Compound, Case, Functional, Remark, "net GPC (Ru, 100 °C) [atoms/nm²]", "net GPC (Ru, 200 °C) [atoms/nm²]", "net GPC (Ru, 300 °C) [atoms/nm²]", "net GPC (Ru, 400 °C) [atoms/nm²]"
"thermal ALD of Ru on Ru(0001) from Ru(dmpd)2, then NH3, then H2", "doses: 10 Pa for 2 s then 100 Pa for 10 s then 100 Pa for 10 s, with 5 s purges, dmpd: 2,4-dimethylpentadienyl", a mean-field microkinetic model on RPBE//rev-vdW-DF2 (worse than guessing on published processes), "this model missed its lab check; the model has no sink for the precursor's carbon, so any that stays limits growth; no growth of Ru; that may be false, as this functional puts deposition too far uphill", 0.00, 0.00, 0.00, 0.00